- cubic Cs2CrBr6 (space group Fm-3m), +3% strain applied along the [110] axis: WC net moment 0.25 μB per atom
- cubic CoPtPdCu (space group F-43m): r²SCAN+rVV10 net moment 0.66 μB per atom
- low-temperature orthorhombic La2NiO4: LDA net moment 0.08 μB per atom
- tetragonal LaCrCl2F4 (space group I4/mmm), ε_biax = +2% in the (001) plane, all other strains zero: PBEsol net moment 0.38 μB per atom
- tetragonal FeNiAg2 (space group P4mm): LDA net moment 0.80 μB per atom
- tetragonal Ba2RuNbO6 (space group I4/mmm): BEEF-vdW net moment 0.10 μB per atom
- tetragonal MnPtCu2 (space group I4/mmm), magnetic moments in a 120° spiral: AM05 net moment 0.00 μB per atom
- Chevrel-phase UMo6S8: PBEsol+D3(BJ)-ATM net moment 0.13 μB per atom
- orthorhombic TiHf2VO8 (space group C222), (100) biaxial strain, ε = -2%: WC net moment 0.08 μB per atom
- VS2 (space group Pa-3): r²SCAN net moment 1.00 μB per atom
- MnAl (space group Pm-3m): r²SCAN-L net moment 0.96 μB per atom
- Ti3Co5 (space group Cmmm), +1% uniaxial strain along [001]: r²SCAN net moment 0.26 μB per atom